Computed values

At the r2SCAN meta-GGA level, orthorhombic Al2Au8Cu3 (#65) shows an absorptive part of the interband relative permittivity at 3 eV of 6.6 and an absorptive part of the interband relative permittivity at 5 eV of 4.0.
According to r2SCAN meta-GGA, orthorhombic LaPS (#62) has an absorptive part of the interband relative permittivity at 0.5 eV of 11, an absorptive part of the interband relative permittivity at 0.75 eV of 6.9, an absorptive part of the interband relative permittivity at 1 eV of 5.2, an absorptive part of the interband relative permittivity at 1.25 eV of 5.4, an absorptive part of the interband relative permittivity at 1.5 eV of 4.6 and an absorptive part of the interband relative permittivity at 2 eV of 4.8.
According to r2SCAN meta-GGA, HfRhAu2 (Pmmn) has an absorptive part of the interband relative permittivity at 3 eV of 19 and an absorptive part of the interband relative permittivity at 5 eV of 10.
At the r2SCAN meta-GGA level, orthorhombic Zn4Cu4Ca3 (#71) shows an absorptive part of the interband relative permittivity at 3 eV of 4.2 and an absorptive part of the interband relative permittivity at 5 eV of 3.8.
At the r2SCAN+rVV10 level, La2YSe4 (Cmcm) shows an absorptive part of the interband relative permittivity at 3 eV of 2.7 and an absorptive part of the interband relative permittivity at 5 eV of 9.1.
According to r2SCAN meta-GGA, Ca2FeZnN (P4/mmm) has an absorptive part of the interband relative permittivity at 0.5 eV of 39, an absorptive part of the interband relative permittivity at 0.75 eV of 20, an absorptive part of the interband relative permittivity at 1 eV of 14, an absorptive part of the interband relative permittivity at 1.25 eV of 12, an absorptive part of the interband relative permittivity at 1.5 eV of 11 and an absorptive part of the interband relative permittivity at 2 eV of 12.
At the r2SCAN meta-GGA level, SrAg3Zn (P63/mmc) shows an absorptive part of the interband relative permittivity at 0.5 eV of 61, an absorptive part of the interband relative permittivity at 0.75 eV of 50, an absorptive part of the interband relative permittivity at 1 eV of 33, an absorptive part of the interband relative permittivity at 1.25 eV of 27, an absorptive part of the interband relative permittivity at 1.5 eV of 23 and an absorptive part of the interband relative permittivity at 2 eV of 10.
At the r2SCAN meta-GGA level, orthorhombic Zn6AuNi5 (#65) shows an absorptive part of the interband relative permittivity at 0.5 eV of 23, an absorptive part of the interband relative permittivity at 0.75 eV of 21, an absorptive part of the interband relative permittivity at 1 eV of 20, an absorptive part of the interband relative permittivity at 1.25 eV of 20, an absorptive part of the interband relative permittivity at 1.5 eV of 18 and an absorptive part of the interband relative permittivity at 2 eV of 13.
At the r2SCAN meta-GGA level, tetragonal AlGaAu2Ba (#129) shows an absorptive part of the interband relative permittivity at 0.5 eV of 75, an absorptive part of the interband relative permittivity at 0.75 eV of 52, an absorptive part of the interband relative permittivity at 1 eV of 40, an absorptive part of the interband relative permittivity at 1.25 eV of 33, an absorptive part of the interband relative permittivity at 1.5 eV of 31 and an absorptive part of the interband relative permittivity at 2 eV of 16.
At the r2SCAN meta-GGA level, tetragonal Rh5WSc2B2 (#127) shows an absorptive part of the interband relative permittivity at 3 eV of 22 and an absorptive part of the interband relative permittivity at 5 eV of 12.
At the r2SCAN meta-GGA level, tetragonal Ir2NiZr (#123) shows an absorptive part of the interband relative permittivity at 3 eV of 25 and an absorptive part of the interband relative permittivity at 5 eV of 10.
According to r2SCAN meta-GGA, NaCl-type ScO has an absorptive part of the interband relative permittivity at 3 eV of 0.67 and an absorptive part of the interband relative permittivity at 5 eV of 0.11.